Calculated properties

[ωB97M-V//ωB97X-D3(BJ)] electron-impact dissociative attachment of SiHF2Cl gas forming SiF2Cl and H⁻ (remark: not checked against measurements): thermochemical threshold energy at 0 K = 3.39 eV
[LDA] wurtzite-structure GaN with an overall cation-site Sc fraction of 16.7% and the dopants placed only in every other basal plane, stress-free, Ga40Sc8N48 cell: lattice constant a = 3.207 Å, lattice constant c = 5.165 Å
[HSE06] N on S's site beside a vacancy of S across the layer in free-standing monolayer 2H-MoS2 (remark: such sites, shapes and spins missed their lab check): net spin moment (charge +1) = 0.0 μB, distance from the N atom to its nearest neighbour, Mo (charge +1) = 1.92 Å, Bader charge of the N atom (charge +1) = -1.34 e, net spin moment (charge 0) = 1 μB, distance from the N atom to its nearest neighbour, Mo (charge 0) = 1.92 Å, Bader charge of the N atom (charge 0) = -1.33 e
[r2SCAN] WSi2 (space group I4/mmm), C11b structure, in uniaxial strain normal to (100), lateral lattice held: lowest phonon frequency (over a small supercell's wavevectors without the translations, negative if imaginary, at 12% tensile strain) = 1.85 THz, lowest phonon frequency (over a small supercell's wavevectors without the translations, negative if imaginary, at 15% tensile strain) = 0.52 THz
[CCSD(T)//ωB97X-D3(BJ)] gas-phase dissociative electron attachment e⁻ + Mo(Me-amd) → Mo + Me-amd⁻, Me-amd: N,N'-dimethylacetamidinato (remark: not checked against measurements): thermochemical threshold energy at 0 K = 1.00 eV
[r2SCAN] the bcc Mo(110) / Ta-terminated CuAl2-type Ta2Si(110) junction, listed from the bottom up, matched at 10:3 surface cells, strained by up to 2%, each crystal's close-packed rows turned from the last one's by 1° (remark: an idealized interface): net Bader charge per area of the lower Mo = -0.4 e/nm², net Bader charge per area of the upper Ta2Si = 0.4 e/nm²
[ωB97M-V//ωB97X-D3(BJ)] gaseous Fe(acac)2⁻, quartet, anion of: bis(acetylacetonato)iron (remark: the doublet is spin-contaminated, so the true gap may differ much; spin-contaminated): electronic energy of the doublet relative to the quartet = 0.35 eV
[r2SCAN+rVV10] polar orthorhombic (Pca21) Hf0.5Zr0.5O2 with Ge on 6.25% of the cation sites, (111) film at +2% biaxial strain, one quasi-random Hf15Zr15Ge2O64 cell, single domain, axis 1 the long one and 3 along the polarization as counted from fluorite (remark: not checked against measurements): elastic constant C44 = 79 GPa, elastic constant C55 = 24 GPa, elastic constant C66 = 87 GPa
[ωB97X-D3(BJ)] the product complex of the gas-phase protolysis RuCp2 + HI → RuCpI + CpH, singlet: Ru-C distance (bond that the reaction breaks) = 2.13 Å, Ru-C Mayer bond order (bond that the reaction breaks) = 2.38, H-I distance (bond that the reaction breaks) = 2.69 Å, H-I Mayer bond order (bond that the reaction breaks) = 0.00, Ru-I distance (bond that the reaction forms) = 2.70 Å, Ru-I Mayer bond order (bond that the reaction forms) = 0.78
[r2SCAN] c-Si, substitutional Ga dopant complexed with F in an interstitial position, charge 0, C1 symmetry: bond length F-Si (at the defect, 64-site cell, one k-point) = 1.659 Å, net spin moment = 0 μB
[harmonic transition-state theory on RPBE//rev-vdW-DF2] dissociation of adsorbed CH2COH into adsorbed CHCOH and H on Ni(111) (remark: the saddle is mainly another motion than the bond's breaking): log10 of the forward rate constant in s⁻¹ (200 °C) = 10.2, log10 of the forward rate constant in s⁻¹ (300 °C) = 10.7, log10 of the forward rate constant in s⁻¹ (400 °C) = 11.0, log10 of the backward rate constant in s⁻¹ (300 °C, per site at unit coverages) = 5.3
[DD-r2SCAN] monoclinic HfO2 (space group P21/c), Ta on Hf's site, net spin 1 μB at charge 0 and 2 μB at charge -1 (remark: the host also self-traps holes; such values missed their lab check): emission width at 0 K (hole capture at charge -1) = 0.54 eV